Computed values

Calculations on SnGeSb2Te2Se3 (#8) with PBE yield an average distance between Te and its 4 nearest neighbours of 3.028 Å and an average distance between Se and its 4 nearest neighbours of 2.926 Å.
Calculations on Cd3Te2Se (Cm) with r2SCAN yield an average distance between Te and its 4 nearest neighbours of 2.824 Å.
Calculations on CaY2Te2Se2 (#10) with PBEsol yield an average distance between Te and its 4 nearest neighbours of 3.087 Å and an average distance between Se and its 4 nearest neighbours of 2.840 Å.
With PBEsol, we obtain for Mg5HgSTeSe4 (#8) an average distance between Te and its 4 nearest neighbours of 2.731 Å and an average distance between Se and its 4 nearest neighbours of 2.599 Å.
Calculations on Cd4STe2Se (#25) with LDA yield an average distance between Te and its 4 nearest neighbours of 2.754 Å.
Calculations on Cd4Zn2TeS5 (#5) with PBEsol yield an average distance between Te and its 4 nearest neighbours of 2.674 Å and an average distance between S and its 4 nearest neighbours of 2.474 Å.
Calculations on Cd2Zn4S3TeSe2 (#8) with r2SCAN yield an average distance between Te and its 4 nearest neighbours of 2.699 Å and an average distance between Se and its 4 nearest neighbours of 2.517 Å.
Calculations on Zn6Te2S3Se (Pmm2) with PBEsol yield an average distance between Te and its 4 nearest neighbours of 2.577 Å.
With PBEsol, we obtain for Mg4Cd4S4TeSe3 (#44) an average distance between Te and its 4 nearest neighbours of 2.720 Å.